Calculated properties

HISS gives Nb2CuSi2 (Immm) a DOS near EF (about ±0.2 eV) of 0.332 states/eV per atom.
BLYP predicts that SrPdGa (P-6m2) (remark: doubtful) has a Fermi velocity averaged over the Fermi surface of 5.167 10⁵ m/s.
r²SCAN predicts that Cs4SiGeS6 (Cm) (remark: doubtful) has a mh* (harmonic average over directions) of 2.185 mₑ.
MACE-MPA-0 (machine-learned potential) predicts that MgGaAlO4 (No. 74) has a wavenumber of the lowest-lying optical phonon at the Brillouin zone centre (negative if imaginary) of 143.5 cm⁻¹.